Computed values

Task: estimate the PBEsol result for ordered Sc0.2In0.6Ga0.2N (R3m).
Answer: bulk modulus 145 GPa